First-principles data

formula; space group; system; theory; remark; surface energy σ [J m-2]; measured
MgBaSi; P4/nmm; (100) face, 11.5 Å thick; DFT (r2SCAN); -; 0.86; -
AlGa5N6; P31m; (10-10) face, 4.8 Å thick; DFT (r2SCAN); -; 2.08; -
Cd3SeS2; Imm2; (100) surface, 10.4 Å film; optB86b-vdW; doubtful: it includes the strain energy of another functional's geometry; 0.50; -
NiCoHfSi2; I-4m2; (100) face, 7.5 Å thick; DFT (PBE); -; 2.29; -
SnGeO4; Cmmm; (100) surface, 6.5 Å film; WC; -; 1.01; -
Nb4N5; I4/m; (001) face, 6.4 Å thick; PET-OMat-S (machine-learned potential); -; 1.04; -
Ga4InSb5; R3m; (11-20) face, 4.4 Å thick; PET-OMat-S (machine-learned potential); -; 0.34; -
NiPd; C2/m; (001) face, 4.3 Å thick; DFT (PBEsol); -; 2.11; -
fergusonite NbYO4; -; (110) face, 4.8 Å thick; DFT (PBE); -; 0.90; -
MoGe; P213; (001) surface, 7.5 Å film; MACE-MPA-0 (machine-learned potential); -; 1.64; -
TiNiSi4; R-3m; (11-20) surface, 7.3 Å film; DFT (PBEsol); -; 1.64; -
IrSi2; Fm-3m; (111) surface, 6.6 Å film; DFT-LDA; doubtful: it includes the strain energy of another functional's geometry; 1.20; -
GaAlN2; P3m1; (11-20) surface, 7.9 Å film; DFT (PBEsol); -; 2.16; -
anti-rutile Ti2N; -; (001) face, 4.5 Å thick; DFT (PBEsol); -; 2.93; -
chalcopyrite GaInP2; -; (110) face, 4.0 Å thick; DFT (PBEsol); -; 0.62; -
rock salt TaC; Fm-3m; (001) face, 11.1 Å thick; DFT-LDA; doubtful: it includes the strain energy of another functional's geometry; 2.03; TaC (phase not stated): mean surface energy = 1.29 J/m² (1373 K)